DFT results

amorphous InGaZnO4 of low density (5.24 g/cm³), Ga atom (bonded to 5 O; to 4 O without the defect; 2.52 Å from the defect) at an O vacancy (charge +2; the missing O was bonded to 2 Ga and 1 Zn; nearest metals Zn at 2.3 Å, Ga at 2.5 Å, Ga at 2.7 Å, In at 3.3 Å and Ga at 3.8 Å); LAK on r2SCAN geometries (remark: such values missed their lab check; a learned potential made the glass; includes a lasting rearrangement of the glass); C_Q(⁷¹Ga): 19.5 MHz